Simulation summary

AgIO$_4$ in No. 121, biaxial ε$_∥$ = -2%, (001) plane
functional: PBE+D3(BJ)
energy relative to the unstrained cell: 3.231 meV/atom
mean in-plane stress, positive in tension: -1.483 GPa

C$_2$CaO$_6$Sr in No. 26, +2.25% biaxial strain parallel to (001), zero out-of-plane strain
functional: LDA
remark: doubtful
hole mass (harmonic mean over directions): 3.876 m_e

Hf2SeTe3 in P3m1
functional: r2SCAN
remark: doubtful: it includes the strain energy of another functional's geometry
energy of formation: -0.96 eV per atom

N$_2$NbTa in No. 141
functional: LDA
remark: doubtful: it includes the strain energy of another functional's geometry
energy of formation: -1.36 eV per atom

Ag2NiSn in F-43m
functional: MACE-MPA-0 (machine-learned potential)
volume: 17.1 Å³ per atom

BrKO$_3$ in No. 160, +2.4% strain applied along the [1$\bar{1}$00] axis
functional: PBE
static permittivity: 7.1
expt.: unstrained BrKO3 (R3m): static permittivity 7.3 (298 K, at 2 MHz)

B$_{12}$BeC$_2$ in No. 166
functional: PBE
remark: doubtful: it includes the strain energy of another functional's geometry
energy of formation: -0.05 eV per atom

SSe$_7$Sn$_4$ in No. 6
functional: PBEsol+D3(BJ)
remark: doubtful: it includes the strain energy of another functional's geometry
energy of formation: -0.38 eV per atom

gamma-germanium(IV) nitride
functional: PBEsol
static permittivity: 15.6
expt.: Ge3N4 (phase not stated): static permittivity 6.5 (film)

AgCo$_2$Ir in No. 123
functional: PET-OMat-S (machine-learned potential)
lowest optical phonon at the zone centre (negative if imaginary): 89.73 cm⁻¹

AlB$_2$N$_4$Sc in No. 6
functional: PBEsol
lattice constant a: 4.428 Å
lattice constant b: 2.870 Å
lattice constant c: 5.355 Å
density: 3.653 g/cm³
mean distance to the nearest neighbour: 1.652 Å

Ba$_2$InTaO$_6$ (barium indium tantalate) in No. 225
functional: LAK
remark: doubtful: it includes the strain energy of another functional's geometry
energy of formation: -3.07 eV per atom

Ga4ISe2S in Cm
functional: LDA
remark: doubtful: it relaxed to a cell whose proportions differ from the given one's by over 8%
energy of formation: -0.38 eV per atom

AlMn$_2$O$_6$Ta in No. 225, in the Mg$_2$AlTaO$_6$ lattice
functional: PBEsol+U
largest spin moment on one atom: 4.760 μB

Ti2Ru2CN in I-4m2
functional: PET-OMat-S (machine-learned potential)
remark: without LO-TO splitting
top optical phonon: 600 cm⁻¹

Ge$_2$HfTa in No. 123
functional: MACE-MPA-0 (machine-learned potential)
energy of formation: -0.28 eV per atom